At the ωB97M-V/SMD//B3LYP-D4 level, the second intermediate in the aqueous cleavage of the Sc-O bond of Sc(OH)₂(H₂O)-OSc(OH)₂(H₂O) (a cluster model of Sc₂O₃) by H₂O₂ (keeping its O-O bond) (3 further explicit waters, etchant at 1 mol/L, a path on which the metal first binds the new group; at this point: with the bond whole and a new group other than water on the metal) shows a WBI(Sc–O_leaving) of 0.47, an IAO net charge q(Sc) of the central atom of 1.34 e and a leaving O atom charge (IAO) of -0.82 e. According to ωB97M-V/SMD//B3LYP-D4, the second intermediate in the aqueous cleavage of the Sc-O bond of ScF₂(H₂O)-OSc(OH)₂(H₂O) (a cluster model of Sc₂O₃) by H₂O₂ (keeping its O-O bond) (3 further explicit waters, etchant at 1 mol/L, a path on which the metal first binds the new group; at this point: with the bond whole and a new group other than water on the metal) has a WBI(Sc–O_leaving) of 0.48, an IAO net charge q(Sc) of the central atom of 1.43 e and a leaving O atom charge (IAO) of -0.82 e.